DFT results

Task: estimate the DFT (r2SCAN) result for a Ga atom (bonded to 4 O; to 5 O without the defect; 2.13 Å from the defect) at an O vacancy (charge 0; the missing O was bonded to 2 In and 2 Ga; nearest metals In at 2.1 Å, In at 2.1 Å, Ga at 2.1 Å, Ga at 2.4 Å and In at 3.5 Å) in amorphous In-Ga-Zn oxide (In:Ga:Zn = 3:2:1) (remark: not checked against measurements; a learned potential made the glass; with the core hole its sign may differ).
Answer: initial-state Ga 1s binding-energy shift (relative to its element's mean in the defect-free film) 0.02 eV and initial-state Ga 1s binding-energy shift (relative to the same atom without the defect) 0.11 eV